DFT results

According to LDA+U+SOC, cubic barium iron lead oxide (Ba2FePbO6) (Fm-3m) (at 3 GPa) (remark: not the ground state) has a near-Fermi-level density of states (DOS, window half-width ≈ 0.2 eV) of 0.132 states/eV per atom, a largest on-site spin moment of 3.606 μ_B and a largest orbital moment magnitude on any atom of 0.016 μ_B.